Simulation summary

| crystal | case | functional | remark | result |
|---|---|---|---|---|
| *Si3H8 decomposition to *SiH3SiH2 + *SiH3 over the Si-terminated (10-12) facet of TaSi2 already covered by 7.9 Br adatoms per nm² | 1.53 nm² cell | rev-vdW-DF2 | not checked against measurements; the surface itself rearranges; an adsorbed state may be short-lived; it may split as it lands; the layer has a lower arrangement that the search missed; may include a further rebuilding of the surface | reaction energy (each species adsorbed separately) 1.43 eV |
| SnO2 in the amorphous state | reaction Sn-O + CH3OH → Sn-OCH3 + H-O of one molecule with one Sn-O bond, at one 1.93 Å bond picked for a low transition state, with the attacked Sn bonded to 5 O, and the leaving O to 2 Sn at an angle of 141° to the bond | r2SCAN on r2SCAN+rVV10 geometries | the same calculation in r2SCAN+rVV10 missed its lab check on reaction energies; a learned potential made the glass; other bonds change too; the search is unsure in glasses with a metal; the attacked bond doesn't fully break | reaction energy (from the free gas and the empty glass, negative if favourable) 1.16 eV |
| reaction Al(CH3CH(CH2)CH3)(EtCp)* → Al(EtCp)* + CH3CH(CH2)CH3* on Al-terminated Ni2Al3(10-11) | - | r2SCAN+rVV10//rev-vdW-DF2 | this method puts whole depositions too far uphill; an adsorbate's ring lies on the surface, and has nearly left its metal | reaction energy (each species adsorbed separately) -0.42 eV |
| the reaction H2O* + Cl* → HCl* + OH* on Al/Cu-terminated η2-CuAl(001) (axes b < c < a) | - | RPBE//rev-vdW-DF2 | not checked against measurements | reaction energy (each species adsorbed separately) 0.88 eV |
| hydrogenated silicon-rich silicon nitride (SRN, a-SiN:H, H atomic fraction 13%) represented by Si52N56H16 | reaction Si-Si + HCl → Si-Cl + H-Si of one molecule with one Si-Si bond, mean over 3 typical bonds | PBE0-D3(BJ) on r2SCAN+rVV10 geometries | the same calculation in r2SCAN+rVV10 missed its lab check on reaction energies; the glass is a bond-switching model; many such bonds gave no path; at some sites the attacked bond doesn't fully break | reaction energy (from the free gas and the empty glass, negative if favourable) 0.65 eV |
| reaction MoH2(Cp)* → MoH2* + (Cp)* on Mo/Si-terminated tetragonal MoSi2(110) | - | r2SCAN+rVV10//rev-vdW-DF2 | this method puts whole depositions too far uphill | reaction energy (each species adsorbed separately) 1.45 eV |
| adsorbate-free In0.5Ga0.5As(110) | etch step *InF + HF(g) → *InF-F + H (on 1 As) (HF splitting its H-F bond; once the site has reacted with 1 HF), 1.46 nm² cell | rev-vdW-DF2//r2SCAN+rVV10 | not checked against measurements; other bonds change too; the alloy is an ordered stand-in; the product isn't quite the equation's | reaction energy (from the separated reactants to the product) -0.56 eV |
| elementary step cyclo[C(CH2CH3)CH2CH2CH2CH2]* → cyclo[C(CH2CH3)CH2CH2CH2CH]* + H* on the Al/Ru-terminated RuAl(110) surface | - | RPBE//rev-vdW-DF2 | not checked against measurements | reaction energy (each species adsorbed separately) -0.51 eV |
| the reaction Hf(N(CH3)2)3* → Hf(N(CH3)2)2* + N(CH3)2* on Hf/N-terminated HfN(100) | - | RPBE//rev-vdW-DF2 | this method puts whole depositions too far uphill | reaction energy (each species adsorbed separately) 0.14 eV |
| the reaction CH3CH2OH* → CH3CHOH* + H* on Rh(111) precovered with 1.9 (Cp) per nm² | 1.57 nm² cell | RPBE//rev-vdW-DF2 | not checked against measurements | reaction energy (each species adsorbed separately) 0.19 eV |
| elementary step Al(CH3CH(CH2)CH3)Cl2* → AlCl2* + CH3CH(CH2)CH3* on Al-terminated D0_23 ZrAl3(110) | - | r2SCAN+rVV10//rev-vdW-DF2 | this method puts whole depositions too far uphill | reaction energy (each species adsorbed separately) 0.37 eV |
| the reaction Ni(CH3CH(CH2)NCHCHNCH(CH3)CH3)(iPr-dad)* → Ni(iPr-dad)* + CH3CH(CH2)NCHCHNCH(CH3)CH3* on Al-terminated NiAl(100) | iPr-dad: 1,4-diisopropyl-1,4-diazabutadiene | optB88-vdW//rev-vdW-DF2 | this method puts whole depositions too far uphill | reaction energy (each species adsorbed separately) -1.05 eV |
| reaction SiH3CH3* → CH3* + SiH3* on Ni/Si-terminated NiSi(111) precovered with 6.9 Cl per nm² | 1.16 nm² cell | r2SCAN+rVV10//rev-vdW-DF2 | not checked against measurements; the layer rearranges into a higher form than its reference, and a lower one may exist | reaction energy (each species adsorbed separately) -0.17 eV |
| the reaction CH3CH2I* → CH2CH2I* + H* on Ir(111) precovered with 2.5 Me-amd per nm² | 1.61 nm² cell, Me-amd: N,N'-dimethylacetamidinate | rev-vdW-DF2 | not checked against measurements | reaction energy (each species adsorbed separately) -0.14 eV |
| reaction Ta((CH3)3CN)(N(CH3)2)2(NH2)* → Ta((CH3)3CN)(N(CH3)2)2* + NH2* on N-terminated ε-TaN(10-11) | - | RPBE//rev-vdW-DF2 | this method puts whole depositions too far uphill | reaction energy (each species adsorbed separately) -1.02 eV |
| LiF(100) slab | ligand transfer F* + SiI(CH3)3 → I* + SiF(CH3)3, which hands I to a top Li atom (originally bonded to 5 F), 1.18 nm² cell | r2SCAN+rVV10 | not checked against measurements; the product has a lower form | reaction energy (from the separated reactants to the separated products) 1.23 eV; desorption energy of the gaseous product 1.15 eV |
| 2×1-reconstructed diamond(001) surface, otherwise fully H-terminated | reaction SiH2(g) → SiH2* (addition to dangling bonds; the Si atom bridges the two sites) at the two atoms of one dimer (bare C and bare C), 1.01 nm² cell | ωB97M-V//r2SCAN+rVV10 | not checked against measurements; a structure isn't fully relaxed | reaction energy (from the separated reactants to the product) -4.04 eV |
| reaction HfCp2* → Hf(cyclo[CCHCHCHCH])(Cp)* + H* on Si-terminated HfSi(210) (axes b < c < a) | - | r2SCAN+rVV10//rev-vdW-DF2 | this method puts whole depositions too far uphill | reaction energy (each species adsorbed separately) -0.60 eV |
| Ge(001)-(2×1):H surface, apart from the reacting sites | reaction F* + H* → HF(g) (recombinative desorption) at facing atoms of two dimer rows (Ge-F and Ge-H), 2.56 nm² cell | HSE06-D3(BJ)//r2SCAN+rVV10 | not checked against measurements; a state with two lone dangling bonds may have a lower, spin-polarized form | reaction energy (to the separated products) 1.97 eV; reaction energy (to the adsorbed products, before desorption) 1.68 eV; desorption energy of the gaseous product 0.28 eV |
| reaction Ni(iPr-dad)2* → Ni(CH3CH(CH3)NCHCHNC(CH3)CH3)(iPr-dad)* + H* on Ni(111) | iPr-dad: 1,4-diisopropyl-1,4-diazabutadiene | RPBE//rev-vdW-DF2 | this method puts whole depositions too far uphill; close to its periodic image, so may depend on the cell's size | reaction energy (each species adsorbed separately) -0.58 eV |
| β-ZrF4(100) slab | ligand transfer F* + AlCl(CH3)2 → CH3* + AlFCl(CH3), which hands CH3 to a top Zr atom (originally bonded to 6 F; already with 1 CH3 in place of as many F), 1.54 nm² cell | rev-vdW-DF2//r2SCAN+rVV10 | not checked against measurements; the product has a lower form | reaction energy (from the separated reactants to the separated products) 0.94 eV; desorption energy of the gaseous product 1.38 eV |
| clean platinum (111) surface | reaction AlHMe2 → AlMe2* + H* (dissociative adsorption), 1.07 nm² cell | rev-vdW-DF2//r2SCAN+rVV10 | not checked against measurements; its electronic state is in doubt; other bonds change too | reaction energy (from the separated reactants to the product) -3.38 eV |
| the reaction SiBrN(CH3)2* → SiN(CH3)2* + Br* on Si-terminated Mo5Si3(110) | - | rev-vdW-DF2 | not checked against measurements | reaction energy (each species adsorbed separately) -0.68 eV |
| SiClF(ads) → SiF(ads) + Cl(ads) on CoSi2(110) with mixed Co/Si termination | - | rev-vdW-DF2 | not checked against measurements | reaction energy (each species adsorbed separately) -0.40 eV |
| bare (-111) surface of monoclinic ZrO2 | etch step *OH + *OH → *O + H2O(g) (H2O forming from OH and a neighbouring OH; once the site has reacted with 2 HCl), 1.33 nm² cell | ωB97M-V//r2SCAN+rVV10 | not checked against measurements; the initial surface may have a lower form | reaction energy (to the separated products) 2.94 eV; reaction energy (to the adsorbed products, before desorption) 0.91 eV |
| reaction Ti(N(CH3)2)2Cl* → Ti(N(CH3)2)2* + Cl* on Si/Ti-terminated Ti5Si3(0001) | - | r2SCAN+rVV10//rev-vdW-DF2 | this method puts whole depositions too far uphill; run without spin, with rev-vdW-DF2's change with spin added; the program warned about an electronic state | reaction energy (each species adsorbed separately) -0.42 eV |
| clean copper (111) surface | reaction F* + SiF3* → SiF4 (ligand's removal by a reducing agent's fragment; following SiF4 → SiF3* + F*; the grafted Si is bonded to two Cu of the surface), 0.88 nm² cell | r2SCAN+rVV10 | not checked against measurements | reaction energy (to the separated products) -0.48 eV; reaction energy (to the adsorbed products, before desorption) 0.17 eV |
| hexagonal La2O3(0001) surface, bare | etch step SOCl2(g) → Cl (on 2 La) + SOCl (on 1 La and 1 O), with the surface's La-O formed (SOCl2 breaking its S-Cl bond), 1.20 nm² cell | rev-vdW-DF2//r2SCAN+rVV10 | not checked against measurements | reaction energy (from the separated reactants to the product) -2.03 eV |
| amorphous Si40O40N18C10H14 cell representing SiOCN with 11 at.% H | reaction Si-N + CH3OH → Si-OCH3 + H-N of one molecule with one Si-N bond, at one 1.72 Å bond picked as typical, with the attacked Si bonded to 2 O and 2 N, and the leaving N to 3 Si at angles of 122° and 127° to the bond | r2SCAN on r2SCAN+rVV10 geometries | the same calculation in r2SCAN+rVV10 missed its lab check on reaction energies; the glass is a bond-switching model; other bonds change too; the attacked bond doesn't fully break | reaction energy (from the free gas and the empty glass, negative if favourable) 1.39 eV |
| α-cristobalite SiO2(101) terminated by 4.9 non-geminal single silanol groups per nm² | reaction O-SiH2I* + OH → O-SiH2(OH)* + I (ligand's substitution by a radical; following O-H* + SiH2I2 → O-SiH2I* + HI; the grafted Si is bonded to one O of the surface), 1.63 nm² cell | HSE06-D3(BJ)//r2SCAN+rVV10 | not checked against measurements; the products apart lie too high, without the free I atom's spin-orbit coupling | reaction energy (from the separated reactants to the separated products) -1.96 eV; desorption energy of the gaseous product 0.26 eV |
| *SiH3CH3 decomposition to *CH3 + *SiH3 over the Si-terminated (10-12) facet of NbSi2 already covered by 16.3 F adatoms per nm² | 1.53 nm² cell | r2SCAN+rVV10//rev-vdW-DF2 | not checked against measurements; the surface itself rearranges; it may split as it lands; the layer rearranges into a higher form than its reference, and a lower one may exist; the layer has a lower arrangement that the search missed; may include a further rebuilding of the surface | reaction energy (each species adsorbed separately) 0.62 eV |
| (0001) surface of β-Si3N4 terminated by NH2 (6.0 nm⁻²) and NH (6.0 nm⁻²) | etch step (*N)SiF3 + COF2(g) → *N(COF) + SiF4(g) (COF2 breaking the last Si-N back bond; once the site has reacted with 2 HF; the site also has a dative bond), 1.50 nm² cell | rev-vdW-DF2//r2SCAN+rVV10 | not checked against measurements; other bonds change too; the reference surface relaxed to a lower form | reaction energy (from the separated reactants to the separated products) -1.03 eV |